Calculated properties

compound; space group; method; result
Eu2Ir9B6; P6/mmm; r²SCAN; volume 14.0 Å³ per atom
tetragonal Fe2LaP2; I4/mmm, tetragonal; r²SCAN; "largest atomic moment 2.35 μB; magnetisation 0.00 T; size of the spin polarisation at Fermi level 0.0 %; lead of parallel spins over the best other order -108 meV per magnetic atom"
tetragonal VW8; I4/mmm, tetragonal; r²SCAN; formation energy -0.05 eV per atom
trigonal ILuRh; P-3m1, trigonal; r2SCAN+rVV10; net magnetic moment 0.00 μB per atom